Simulation summary

According to r²SCAN with hybrid band edges, amorphous Ta0.9Sc0.1O2.4 on Ga2AsP (remark: a learned potential made the glass; this method failed its lab check) has an electron barrier of 0.816 eV and a hole barrier of 2.943 eV. At the r²SCAN level, Zr2Ag on Si(111) shows an interface energy of -1.53 J/m².